First-principles data

## K-Li-Ac-Bi compound KLi2AcBi2 (#164)
r2SCAN+SOC results
remark: doubtful: it includes the strain energy of another functional's geometry
formation energy: -0.8 eV/atom

## La-Ir-Ga compound LaIr2Ga2 (#129)
optB86b-vdW results
remark: doubtful: it includes the strain energy of another functional's geometry
formation energy: -0.7 eV/atom

## Bi4S2SeTe3 (#44)
r²SCAN results
formation energy: 0.0 eV/atom

## molybdenum nickel silicide (MoNi2Si2) (#127)
r²SCAN results
formation energy: -0.4 eV/atom

## Mg-Zr-Pd-Pt compound Mg4Zr4Pd7Pt (#8)
BEEF-vdW results
formation energy: -0.6 eV/atom

## calcium lanthanum germanide (Ca3LaGe2) (#26)
r²SCAN results
formation energy: -0.7 eV/atom

## Ta-Ti-Fe compound TaTi5Fe2 (#115)
HSE06 results
formation energy: 0.4 eV/atom

## beryllium copper sulfide (Be3CuS4) (#215)
MACE-MPA-0 (machine-learned potential) results
formation energy: -0.8 eV/atom

## ErAuSn (P63mc)
SevenNet-0 (machine-learned potential) results
formation energy: -0.8 eV/atom

## Pb7Se6Te (#12)
r2SCAN+SOC results
remark: doubtful: it includes the strain energy of another functional's geometry
formation energy: -0.5 eV/atom

## RuCo2Ni (P4/mmm)
r2SCAN+rVV10 results
remark: doubtful: it includes the strain energy of another functional's geometry
formation energy: 0.1 eV/atom

## Y-Sc-Ti-Pt compound Y2ScTi3Pt3 (#38)
PBEsol results
formation energy: -0.8 eV/atom